Calculated properties

- low-density amorphous InGaZnO<sub>4</sub> (5.24 g/cm³), In atom (bonded to 5 O; 2.89 Å from the defect) at an O vacancy holding two H (charge +2; as one H on metal and a hydroxyl; the missing O was bonded to 2 Ga and 1 Zn; nearest metals Ga at 1.9 Å, Ga at 1.9 Å, Zn at 2.6 Å, In at 3.6 Å and Ga at 3.8 Å): HSE06 on r2SCAN geometries (remark: such values missed their lab check, which had only other elements; a learned potential made the glass; the sign means little, as η is near 1) nuclear quadrupole interaction constant C_Q(¹¹⁵In) 303 MHz